CaSbSe2F (space group P4/nmm)
functional: r²SCAN+rVV10
visible transmittance T_vis at a film thickness of 10 nm: 46 %

Ni10ZrSc (space group Pmmm)
functional: r²SCAN+SOC
MAE/V: 0.22 MJ/m³
MCA energy: 0.021 meV per magnetic atom
anisotropy field: 2.1 T
hardness parameter κ: 2.02
upper bound on (BH)_max: 13 kJ/m³

Bi4Au3Ce3 (space group I-43d), at 300 K
functional: r²SCAN+rVV10
upper cut-off frequency enclosing 50% of the integrated spectral thermal conductivity κ(ω): 22 cm^-1
upper cut-off frequency enclosing 90% of the integrated spectral thermal conductivity κ(ω): 48 cm^-1

RuCo2Mn3As3 (space group Amm2)
functional: r²SCAN+SOC
orbital moment μL of Co for b-axis magnetisation: 0.026 Bohr magnetons